Calculations on the B-Ge pair (BC–GeC) in diamond (carbon) (charge 0, spin 1/2, about C3v symmetry, nucleus: Ge with 3 C at 1.78 Å and 1 B at 1.86 Å, part of the defect, 1.86 Å from the atom with the most spin) with PBEsol on HSE06 geometries yield an e²qQ/h of ⁷³Ge of -34.9 MHz and a Voronoi atomic spin population ρ of 0.159 electrons. With PBEsol on HSE06 geometries, we obtain for As on Ge's site next to Si on Ge's site in rutile GeO2 in P42/mnm (charge 0, spin 1/2, about C2v symmetry, nucleus: Ge with 6 O at 1.86 to 1.91 Å, 3.48 Å from the atom with the most spin, mean of 2 alike) (remark: this charge is never the stable one) an e²qQ/h of ⁷³Ge of 16.3 MHz and a Voronoi atomic spin population ρ of 0.007 electrons. With PBEsol on HSE06 geometries, we obtain for the Ge-N pair (Ge_Al–N_i) in AlN (aluminum nitride) (charge -1, spin 1/2, about Cs symmetry, nucleus: Ge with 4 N at 1.79 to 2.03 Å, part of the defect and with the most spin) (remark: this charge is never the stable one) an e²qQ/h of ⁷³Ge of 70.1 MHz and a Voronoi atomic spin population ρ of 0.288 electrons.